First-principles data

crystal, symmetry, method, remark, result
BaGaSi, P-6m2, r2SCAN meta-GGA, -, formation energy -0.56 eV per atom
NbOI3, C2, "r²SCAN+rVV10, an upper bound", -, depth of the polar well 3.3 meV per atom; barrier to reversing the polarisation 3.3 meV per atom
In3GaN4, P-43m, r2SCAN meta-GGA, -, calculated least direct gap 0.28 eV
NbON, I41md, r²SCAN+rVV10, without LO-TO splitting, highest zone-center phonon 780 cm⁻¹
LiInGe2Se4, C2/m, r²SCAN+rVV10, -, magnetic moment 0.00 μB per atom
Sc2SnB2, R-3m, r2SCAN meta-GGA, -, calculated band gap 0.00 eV
Cs3AuCN2, Pmmm, r²SCAN+rVV10, -, "holes' distance to the next band at their edge 0.12 eV; electrons' least distance to the next band, among the states near their edge 1.88 eV; least vertical distance from the holes' band to the next, near its edge 0.01 eV"
ErPt2B2C, I4/mmm, PBEsol with the coupling to phonons, -, Sommerfeld coefficient γ 14.45 mJ/(mol K²)